* scission of CH₃OH* into CH₃O* and H* on the (100) face of the δ phase of Ni₂Si terminated by Ni (axes b < a < c): harmonic transition-state theory on r2SCAN+rVV10//rev-vdW-DF2 (remark: the same calculation in rev-vdW-DF2 missed its lab check on barriers) log10 k_fwd (s⁻¹) at 200 °C 3.1, log10 k_fwd (s⁻¹) at 300 °C 4.7, log10 k_fwd (s⁻¹) at 400 °C 5.9, log₁₀(k_−1/s⁻¹), reverse step, per site with θ = 1 for each reacting adsorbate, T = 300 °C 1.5, base-10 logarithm of the reactive sticking coefficient at 300 °C -3.1
* reaction Ti(CH3CH(CH3)O)4(NH2)* → Ti(CH3CH(CH3)O)4(NH)* + H* on N/Ti-terminated TiN(100): harmonic transition-state theory on RPBE//rev-vdW-DF2 log10 k_fwd (s⁻¹) at 200 °C -0.4, log10 k_fwd (s⁻¹) at 300 °C 2.0, log10 k_fwd (s⁻¹) at 400 °C 3.7, log₁₀(k_−1/s⁻¹), reverse step, per site with θ = 1 for each reacting adsorbate, T = 300 °C 7.2